Computed values

Task: estimate the DFT-r2SCAN result for Al-site Cd (CdAl) (site 2 of 5) in trigonal NbWAl10 (P312) (1/40 substitution).
Answer: substitution energy E_sub 1.68 eV

Q: What does DFT-r2SCAN give for In-site Ru (RuIn) (next to 4 P) in monoclinic In3Al3P5Sb (Pm) (1/6 substitution)?
A: The substitution energy E_sub is 1.84 eV.

Q: What does rev-vdW-DF2 give for Mg-site Ca (CaMg) in rhombohedral MgCN2 (R-3m) (1/16 substitution) (remark: doubtful: it includes the strain energy of another functional's geometry)?
A: The substitution energy E_sub is -0.74 eV.

Task: estimate the r2SCAN+rVV10 result for Sb-site As (AsSb) in trigonal Sn2Sb2Se5 (P-3m1) (1/8 substitution).
Answer: substitution energy E_sub 0.52 eV

Q: What does AM05 give for Se substituting for P in LaCo2SiP (I4mm) (1 in 5) (remark: doubtful: it includes the strain energy of another functional's geometry)?
A: The substitution energy E_sub is 1.00 eV.

Q: What does DFT-PBEsol give for Cd substituting for Au in K3NaAu2Sb2 (Pm) (1 in 8) (remark: doubtful)?
A: The substitution energy E_sub is 0.69 eV.

Q: What does r2SCAN+rVV10 give for K substituting for Rb in Rb2MnSe2 (Ibam) (1 in 12) (remark: not the ground state; doubtful: it includes the strain energy of another functional's geometry)?
A: The substitution energy E_sub is 0.04 eV.

Q: What does PET-OMat-S (machine-learned potential) give for Ti-site Zr (Zr_Ti) in tetragonal Ti2VAu (P42/mmc) (1/16 substitution)?
A: The substitution energy E_sub is 0.32 eV.

Task: estimate the r2SCAN+SOC result for Zr substituting for La in LaRuFeP2 (I-4m2) (1 in 5).
Answer: substitution energy E_sub 1.94 eV

Q: What does DFT-HSE06 give for Cd-site Sb (SbCd) (next to 3 S and 1 Te) in trigonal Cd2Zn4S3Te3 (P3m1) (1/8 substitution)?
A: The substitution energy E_sub is 2.81 eV.

Q: What does DFT-PBEsol give for Ba-site Sr (SrBa) in orthorhombic Ba2Pt3ZnSi4 (C222) (1/6 substitution)?
A: The substitution energy E_sub is -0.37 eV.

Task: estimate the N12 result for Pb substituting for Sn in L12 Pd3Sn (Pm-3m) (1 in 8).
Answer: substitution energy E_sub 1.09 eV